At the r2SCAN + SOC level, La2AuScTe5 [Cmc21] shows a valence-band spin-splitting energy of 38 meV, a valence-band spin-splitting coefficient α of 0.95 eV Å and a conduction-band spin splitting Δc of 0.00 meV. At the r2SCAN + SOC level, Y2CS [R-3m] shows a valence-band spin-splitting energy of 0.00 meV, a valence-band spin-splitting coefficient α of 0.00 eV Å, a conduction-band spin splitting Δc of 0.00 meV and a SOC-induced spin-splitting parameter α (conduction band) of 0.00 eV Å.